- BiSb3Ge2O10 [P1, #1]: MACE-MPA-0 (machine-learned potential) (remark: doubtful: the cell and its end members may not have kept one structure) enthalpy of mixing ΔH_mix from the Cmc21 end members Bi2GeO5 and Sb2GeO5 -6.429 meV atom⁻¹